Computed values

crystal, symmetry, functional, frequency of the strongest IR mode [1/cm], IR intensity of the most intense mode [km/mol], infrared intensity sum [km/mol], highest polar LO phonon frequency [1/cm]
TiMnBa2O6, "R-3m, no. 166", r²SCAN+U and HSE06, 267, 4712, 14166, 723
alpha-uranium oxytetrafluoride, -, r2SCAN, 328, 604, 2006, 924
NbS2Cl2, "C2/m, no. 12", r²SCAN+rVV10 and r²SCAN, 233, 165, 503, 595
CoSbAsO6, P-31c, r²SCAN+U and HSE06, 538, 2564, 5946, 745
orthorhombic FeLuO3, -, r²SCAN+U and HSE06, 323, 910, 4838, 676
Sr2BiIn3O8, R3m, r2SCAN, 374, 3219, 8937, 595
NiSnF6, R-3, PBEsol+U, 544, 738, 1852, 623
CaHI (calcium hydride iodide), "P4/nmm, no. 129", r²SCAN+rVV10 and r²SCAN, 802, 2153, 3267, 1062
Sr3SiO5, I4/mcm, r2SCAN, 910, 1434, 5537, 1005
pyr-iron(III) fluoride, -, r²SCAN+U and HSE06, 479, 975, 1759, 630
Fe2MoO4 (molybdenum ferrite), "C2/m, no. 12", r²SCAN+U and HSE06, 564, 1116, 4999, 676
CaBaF4, "P4/mmm, no. 123", r2SCAN, 185, 836, 1510, 410